Computed values

rhombohedral Cd₇S₄Se₃ (R3), P dopant on a S site (P_S) (site 1 of 2), 1 in 8; DFT-LDA; calculated occupied-unoccupied gap 0.000 eV
trigonal Sn₄Ge₃Si₅ (P3m1), As dopant on a Si site (As_Si) (site 5 of 5), 1 in 15; r2SCAN+rVV10; calculated occupied-unoccupied gap 0.000 eV